DFT results

At the r2SCAN meta-GGA level, ordered Sc0.5Al0.5N (R-3m) (uniaxial strain ∥ [11-20]: -1.6%) (remark: without LO-TO splitting) shows an ω_max(Γ) of 710 cm-1.